DFT results

crystal  symmetry  system  method  remark  result
amorphous indium zinc oxide with an atomic In:Zn ratio of 2:1  -  In atom (with a share of the trapped electrons; neighbours O at 2.13, 2.13, 2.15 and 2.53 Å; nearest metal In at 2.84 Å; 2.26 Å from the defect) at an O vacancy holding one H (charge -1; as H on metal; the missing O was bonded to 4 In; nearest metals In at 2.0 Å, In at 2.2 Å, In at 2.3 Å, In at 2.6 Å and Zn at 3.5 Å)  r2SCAN meta-GGA  a learned potential made the glass; it may ionize in a larger cell; metals trap two of the electrons, and in HSE06 such forms are almost never as stable as charge +1  additional s electron count in the atom's sphere compared with its defect-free value 0.11
ordered Hf0.5Zr0.5O2  #2  Ba_Zr, atomically ordered alloy  HSE06 hybrid DFT  -  most positive stable charge 4 e; lower limit of the stable charge states -2 e
θ-Al2O3  #12  Si_Al-Ga_Al pair, global-minimum configuration found for each charge state  HSE06 hybrid DFT  not checked against measurements  P_min (q = +1, EF at VBM), lowest principal value of the elastic dipole tensor Pij (P > 0 for expansion) -1.2 eV; median eigenvalue of Pij for q = +1 and EF = Ev (positive = lattice expansion) 0.9 eV; highest principal component of the elastic dipole tensor, P_max (charge state +1, Fermi level at the valence band maximum, positive for expansion of the host) 2.4 eV
amorphous In-Ga-Zn-O (In:Ga:Zn = 5:1:6)  -  In atom (bonded to 4 O and 1 H; to 5 O without the defect; 1.88 Å from the defect) at an O vacancy holding one H (charge -1; as H on metal; the missing O was bonded to 3 In and 1 Zn; nearest metals Zn at 1.7 Å, In at 1.9 Å, In at 2.7 Å, Zn at 3.1 Å and In at 3.2 Å)  r2SCAN meta-GGA  not checked against measurements; a learned potential made the glass; metals trap two of the electrons, and in HSE06 such forms are almost never as stable as charge +1; without the cell's charged background, about 0.2 eV higher per unit of positive charge; with the core hole its sign may differ  initial-state contribution to the In 1s binding energy shift from the average over In atoms in the defect-free film 0.00 eV; initial-state chemical shift of the In 1s XPS binding energy from the same atom's defect-free value 0.04 eV
β-Ga2O3  #12  F_O-Ca_Ga pair, charge +1, spin 1/2, on the O site with 3 Ga at a mean 1.91 Å and the Ga site with 6 O at a mean 2.00 Å, about C1 symmetry, nucleus: Ga with 6 O at 1.94 to 2.08 Å, 4.4 Å from the atom with the most spin  PBEsol on HSE06 geometries  the isotropic part lacks core polarization  isotropic hyperfine parameter a(⁶⁹Ga) -12.4 MHz; ⁶⁹Ga anisotropic hyperfine parameter b (A∥ = a + 2b) 0.77 MHz
amorphous In-Ga oxide (In:Ga = 2:1)  -  Ga atom (bonded to 5 O at 1.86 to 2.35 Å), defect-free, quenched sample 7  LAK on r2SCAN geometries  such values missed their lab check; a learned potential made the glass  C_Q (e²qQ/h) of ⁷¹Ga 19.8 MHz
Zn2SnO4 (P4122) with 12.5% Al substitution for Zn (3.1×10²¹ cm⁻³)  -  charge-neutral periodic doping, site bonded to 6 oxygen atoms, cell fixed to the undoped r2SCAN lattice, no spin-orbit interaction  LAK on r2SCAN geometries  not checked against measurements; the valence band edge is ill-defined  doping-induced shift of the lowest VBM-derived level -1.603 eV; lowest-sublevel spectral weight of the split valence band edge Ev 8 %; energy of the second-lowest VBM-derived level in the doped crystal relative to the undoped VBM -0.093 eV; VBM spectral weight (second split component from the bottom) 47 %; doping-induced shift of the third-lowest level into which the valence band edge splits 0.077 eV; spectral weight of the third-lowest component of the split valence band edge 26 %
H2O adsorbate on the Ir(211) slab with a pre-existing adlayer of 1.6 Cp rings/nm²  -  cell cross-section 1.82 nm^2  r2SCAN+rVV10//rev-vdW-DF2  the same calculation in rev-vdW-DF2 missed its lab check on clean surfaces; the clean surface's cell may differ in width  change in E_ads with respect to the pristine surface (positive = less strongly bound) 0.10 eV
clean p(2×2)-reconstructed Ge(100) surface with asymmetric dimers  -  band of the C-C stretch of CH3 bonded to C (mixed with the rock of CH3 bonded to N; the highest in wavenumber of 3 such; one mode per cell) at the reacting site after the step Hf(NEtMe)4 → Hf(NEtMe)3* + NEtMe*, supercell cross-section 1.3 nm²  rev-vdW-DF2  the product may have lower forms  average length of the stretching bonds 1.518 angstrom
AlN  -  Be_Al, charge 0, spin 1/2, about C3v symmetry, nucleus: Al with 4 N at 1.89 to 1.90 Å, 2.83 Å from the atom with the most spin  PBEsol on HSE06 geometries  -  ²⁷Al quadrupolar coupling constant 1.66 MHz; spin-up minus spin-down electron count in the atom's Voronoi cell -0.001 electrons
acetylacetone (enol) adsorbed on 4H-SiC(000-1), with one H on each top C atom  -  intact molecule, surface coverage 1.02 nm^-2  r2SCAN+rVV10  not checked against measurements  E_slab+ads − E_slab − E_ads,free -0.49 eV
amorphous In-Ga-Zn-O (In:Ga:Zn = 2:3:1)  -  In atom (bonded to 5 O at 2.05 to 2.11 Å), defect-free, melt-quenched sample 6  LAK on r2SCAN geometries  such values missed their lab check, which had only other elements; a learned potential made the glass  nuclear quadrupole interaction constant C_Q(¹¹⁵In) 198 MHz